Simulation summary

Crystal  Theory  Shortest adatom–Ta bond length at the saddle point of the hop with the lowest activation energy [Å]  Vertical distance above the clean surface's outermost atom at the saddle of the minimum-barrier hop [Å]  net Bader charge at the saddle point of the lowest-energy hopping path [e]  Absolute Hirshfeld spin moment of the adatom at the saddle point of the easiest hop [μ_B]
single Si atom adsorbed on Ta(100)  r2SCAN+rVV10  2.46  1.47  -0.67  0.00